Simulation summary

Calculations on the 193Ir Mössbauer spectrum of Ti₂VIr [No. 40] with r²SCAN yield a QS(Ir) of -0.61 mm/s, an electric field gradient (EFG) Vzz at iridium nuclei of -3.82 ×10²¹ V/m² and a η of the EFG at Ir of 0.49.
With r2SCAN+rVV10, we obtain for MnZr₆Br₁₂ [No. 148] an atomic volume of 28 Å³/atom.
With r2SCAN+SOC, we obtain for Mn₅Fe₅Si₆ [No. 38] a magneto-crystalline anisotropy energy density K_MCA of 0.078 MJ/m³, a magnetocrystalline anisotropy energy of 0.0094 meV per magnetic atom, an anisotropy field of 0.13 T and a theoretical limit of the magnetic energy product (BH)_max of 142 kJ/m³.
With r2SCAN with HSE06 band edges, we obtain for Ta on W's site in WN2 [Fd-3m] (in equilibrium with the phases into which the crystal would decompose) an E_f(q = 0, EF = E_VBM) of 1.95 eV and an E_f(q = -1, EF = E_VBM) of 2.35 eV.